Computed values

crystal & case & theory & remark & result \\
\hline
bare (101)-oriented anatase TiO$_{2}$ substrate & ordered monolayer of the carboxylic acid C5H10O2 (R-COOH → RCOO* + H*, R = butyl, H* on a surface anion), 2.58 molecules per nm², 1 per cell & rev-vdW-DF2 & this kind of calculation missed its lab check; such changes were mostly too negative & work function shift ΔΦ on coating (vacuum-level step, excluding band bending) -1.31 eV \\
amorphous In-Ga-Zn-O (In:Ga:Zn = 1:2:1) & O atom (bonded to 2 In and 1 Ga at 1.82 to 2.08 Å), defect-free, quenched sample 3 & HSE06 on r²SCAN geometries & such values missed their lab check; a learned potential made the glass & C_Q (e²qQ/h) of ¹⁷O 5.16 MHz \\
Sr-Sn co-doped wurtzite AlN with 12.5% Sr and 12.5% Sn on the cation sites & stress-free, one quasi-random Al36Sr6Sn6N48 cell & r²SCAN+rVV10 & - & mean BEC of N perpendicular to c -2.63 e; mean Z*$_{zz}$ of N (z ∥ c) -2.72 e \\
zinc-blende aluminum arsenide & V$_{\mathrm{As}}$–H$_{\mathrm{i}}$ pair, charge -2, Cs symmetry, atom: the defect's H, with 2 Al as neighbours & r2SCAN & - & Einstein frequency along the stiffest axis (all other atoms fixed) 1842 1/cm; middle principal Einstein frequency of the atom with the rest of the lattice held fixed 442 1/cm; Einstein wavenumber along the softest principal axis (all other atoms fixed) 410 1/cm \\
isolated neutral Cl–Rh atom pair & lowest electronic state found, head-on collision, by centre-of-mass energy & scalar-relativistic MP2 & not checked against measurements & r$_{min}$ at 1 eV 1.647 Å; r$_{min}$ at 3 eV 1.577 Å; r$_{min}$ at 10 eV 1.435 Å; r$_{min}$ at 30 eV 1.245 Å; r$_{min}$ at 100 eV 1.007 Å; r$_{min}$ at 300 eV 0.793 Å \\
CH$_{3}$C(CH$_{3}$)C(CH$_{3}$)CH$_{3}$ surface species on a RuAl(100) slab with aluminum termination & - & optB88-vdW//rev-vdW-DF2 & the same calculation in rev-vdW-DF2 missed its lab check on binding energies & harmonic free energy of adsorption at 10 Pa and 200 °C 0.65 eV; harmonic free energy of adsorption at 10 Pa and 300 °C 0.95 eV; harmonic free energy of adsorption at 10 Pa and 400 °C 1.25 eV \\
Pt(111) with 0.9 Cl per nm² on its terrace & etch step *Pt + *Cl → PtCl(g) (the Pt is an adatom, and takes Cl from the terrace), 1.07 nm² cell & transition-state theory on rev-vdW-DF2//r²SCAN+rVV10 & not checked against measurements; its electronic state is in doubt; the products lie above the transition state; the saddle may be that of another motion & log10 of the rate constant of the barrier-crossing step at 25 °C, with k in s⁻¹ 10.8; log10 of the rate constant of the barrier-crossing step at 250 °C, with k in s⁻¹ 11.8; log10 of the rate constant of the barrier-crossing step at 600 °C, with k in s⁻¹ 12.3 \\
the gas-phase dissociative ionization e⁻ + Pd(OAc) → Pd⁺ + OAc + 2 e⁻ & - & B2GP-PLYP-D3(BJ)//ωB97X-D3(BJ) & not checked against measurements & 0 K thermochemical threshold energy 11.10 eV \\
gaseous CCl3Br⁺ & doublet, in loosely held pieces, cation of: bromotrichloromethane & ωB97X-D3(BJ) & - & zero-point vibrational energy 0.240 eV; harmonic wavenumber of the lowest-frequency vibration 44 1/cm; highest vibrational frequency in the harmonic approximation 1024 1/cm \\
Ta(NtBu)(NMe2)3 adsorbed on bare Cu(111) & coverage 0.67 per nm², intact & vdW-DF2 & - & length of the shortest adsorbate-to-surface Ta-Cu bond 3.07 Å \\
clean TiN(100) & tricarbonyl(trimethylenemethane)ruthenium adsorbed on a full inhibitor layer of ethanethiol (bound by EtSH → C2H5S* + ½ H2; 5.0 per nm²), 1.78 nm² cell, gas at 10 Pa & transition-state theory on optB88-vdW//r²SCAN+rVV10 & not checked against measurements; its electronic state is in doubt; with estimated vibrations & log10 θ$_{eq}$ of the intact molecule at 250 °C, neglecting reactions -9.3 \\
one rhodium atom replacing aluminum in the uppermost plane of the aluminum-terminated (001) face of theta-CuAl$_{2}$ & Rh relaxes off the site & r²SCAN+rVV10 on rescaled rev-vdW-DF2 geometries & the same calculation in rev-vdW-DF2 missed its lab check on pure metals & formation energy of substitutional Rh on the Al site (referenced to the elemental solids) -0.85 eV; energy change on moving the impurity to this site from an equivalent site 4.7 Å below the surface 0.11 eV \\